Computed values

Within LAK on r2SCAN geometries, a Zn atom (bonded to 4 O; 3.30 Å from the defect) at interstitial H (charge -1; as a hydroxyl; nearest metals Zn at 2.4 Å, Zn at 2.5 Å, Zn at 2.6 Å, Zn at 2.7 Å and In at 2.8 Å) in amorphous indium gallium zinc oxide with an atomic ratio of In:Ga:Zn = 1:1:2 (remark: such values missed their lab check; a learned potential made the glass; it may ionize in a larger cell; metals trap two of the electrons, and in HSE06 such forms are almost never as stable as charge +1) is found to have a ⁶⁷Zn NMR quadrupolar coupling parameter C_Q of -19.7 MHz.
An O atom (bonded to 1 Ga and 3 Zn; 3.88 Å from the defect) at two interstitial H from a split H2 (charge 0; as one H on metal and a hydroxyl; the metals nearest to either H are Zn at 1.7 Å, Zn at 1.8 Å, Zn at 2.2 Å, In at 2.6 Å and In at 2.8 Å) in amorphous indium gallium zinc oxide with an atomic ratio of In:Ga:Zn = 2:1:3 was studied in HSE06 on r2SCAN geometries (remark: such values missed their lab check; a learned potential made the glass), where its ¹⁷O quadrupolar coupling constant C_Q equals -1.65 MHz.
polar orthorhombic (Pca21) ZrO2 with Sn on 6.25% of the cation sites (clamped to the polar phase's (111) plane at +2% biaxial strain, in its own lowest orientation, one quasi-random Zr30Sn2O64 cell) was studied in HSE06 on r2SCAN+rVV10 geometries (remark: not checked against measurements), where its ΔE vs. polar Pca21 film equals 0.0 meV per formula unit.
Within PBEsol on r2SCAN geometries, interstitial Nb in Ti2CN (I41/amd) (an ordered alloy) (remark: not checked against measurements; it pushes an atom of Ti off its site) is found to have a dissolution energy of Nb, referenced to bulk Nb of 8.98 eV.